{"compound": "In2Ga2Sn3", "space_group": "P-1", "method": "HSE06", "density of electronic states g(E) within roughly 0.2 eV on either side of the Fermi level [states/eV per atom]": 0.359}
{"compound": "NiWO4", "space_group": "P2/c", "system": "at 4 GPa", "method": "r2SCAN", "net magnetic moment μ [μB/atom]": 0.3}
{"compound": "Rh2Zn3Pt3", "space_group": "C222", "method": "HISS", "density of electronic states g(E) within roughly 0.2 eV on either side of the Fermi level [states/eV per atom]": 0.510}
{"compound": "InTlSe", "space_group": "#12", "system": "+1% biaxial strain parallel to (001)", "method": "PET-OMAD-S (machine-learned potential)", "volume [Å³/atom]": 29}
{"compound": "AlTaHf", "space_group": "#194", "method": "r2SCAN", "second-order elastic constant C33 [GPa]": 338.0, "second-order elastic constant C44 [GPa]": 68.25, "Poisson's ratio νH in the Hill approximation": 0.269, "isotropic aggregate VP [km s⁻¹]": 4.715, "speed of sound (shear waves, polycrystal) [km s⁻¹]": 2.650, "Debye temperature (elastic) [K]": 333.9}
{"compound": "Al8PAs5Sb2", "space_group": "#160", "method": "HSE06", "computed lowest direct band-gap energy E_dir [eV]": 1.504}
{"compound": "SnCs2H5F", "space_group": "#107", "method": "r2SCAN", "volume [Å³/atom]": 20}
{"compound": "4H-SiC", "method": "r2SCAN", "second-order elastic constant C33 [GPa]": 578.2, "second-order elastic constant C44 [GPa]": 173.0, "Poisson's ratio νH in the Hill approximation": 0.155, "Vickers hardness predicted by an empirical model [GPa]": 30.76, "isotropic aggregate VP [km s⁻¹]": 12.44, "speed of sound (shear waves, polycrystal) [km s⁻¹]": 7.947, "experimental value": "C33 = 553 GPa (4H, 300 K), C44 = 163 GPa (4H, 300 K), Poisson's ratio = 0.14 (4H, single crystal, 298 K), Knoop hardness = 24.47 GPa (4-layer polytype, ceramic, 300 g load, mixed 4H/6H, powder with 0.22 wt% O), longitudinal speed of sound = 13.5 km/s (4H); SiC (phase not stated): transverse speed of sound = 7485 m/s (ceramic)"}
{"compound": "GaAgP2Se6", "space_group": "#163", "system": "-0.5% biaxial strain parallel to (0001)", "method": "HSE06+D3", "computed lowest direct band-gap energy E_dir [eV]": 1.575, "experimental value": "unstrained GaAgP2Se6 (α, orthorhombic, Pbca): band gap = 2.6 eV"}
{"compound": "CuSr2Sb", "space_group": "#225", "system": "constrained to the Sr2AuSb lattice", "method": "r2SCAN", "remark": "doubtful", "K0 [GPa]": 23}
{"compound": "C26H12S8", "space_group": "#2", "method": "HSE12", "computed lowest direct band-gap energy E_dir [eV]": 2.329}
{"compound": "Ga2SrAs2", "space_group": "#194", "method": "r2SCAN", "volume [Å³/atom]": 24}
{"compound": "VRu2O6", "space_group": "#136", "system": "constrained to the Ta2VO6 lattice", "method": "HISS", "computed bandgap energy [eV]": 0.0}
{"compound": "Cd2SnGeAs4", "space_group": "Ama2", "method": "vdW-DF-cx", "remark": "doubtful: it includes the strain energy of another functional's geometry", "relative energy E_rel (reference: I-42m ordering) [meV atom⁻¹]": 24.35}
{"compound": "Li2MnCl4", "space_group": "I-42m", "method": "HSE06", "net magnetic moment μ [μB/atom]": 0.7}
{"compound": "brookite TiO2", "space_group": "Pbca", "system": "+4.5% shear strain between [010] and [001]", "method": "LDA", "computed bandgap energy [eV]": 2.3, "experimental value": "unstrained TiO2 (brookite, Pbca): band gap = 3.2 eV (direct)"}
{"compound": "NpSi2", "space_group": "#15", "system": "+3% biaxial strain parallel to (010)", "method": "PBEsol", "computed bandgap energy [eV]": 0.0}
{"compound": "Cd3SeTe2", "space_group": "#164", "method": "PBEsol", "computed bandgap energy [eV]": 0.0}
{"compound": "IrPtGeSi", "space_group": "#6", "system": "-1.5% biaxial strain parallel to (010)", "method": "PBEsol", "density of electronic states g(E) within roughly 0.2 eV on either side of the Fermi level [states/eV per atom]": 0.156, "strain energy Es [meV atom⁻¹]": 7.208, "half-trace of the in-plane stress tensor (compression negative) [GPa]": -5.124}
{"compound": "YbPdAs", "space_group": "P-62m", "system": "at 2 GPa", "method": "LDA (VWN)", "density of electronic states g(E) within roughly 0.2 eV on either side of the Fermi level [states/eV per atom]": 2.259}
{"compound": "ZrAg8", "space_group": "#139", "method": "vdW-DF-cx", "formation energy per atom [eV per atom]": 0.0}
{"compound": "YLuH2O2S2", "space_group": "Pm", "system": "+1.2% biaxial strain in the (001) plane", "method": "r2SCAN", "orientationally averaged effective hole mass (harmonic average) [mₑ]": 1.062, "median of the optical transition energies [eV]": 7.210, "strain energy Es [meV atom⁻¹]": 1.763, "half-trace of the in-plane stress tensor (compression negative) [GPa]": 1.764}
{"compound": "YGe2", "space_group": "#63", "method": "r2SCAN", "formation energy per atom [eV per atom]": -0.7}
{"compound": "TiCoRhSi", "space_group": "Cmmm", "system": "-1% biaxial strain in the (001) plane", "method": "r2SCAN", "computed bandgap energy [eV]": 0.0}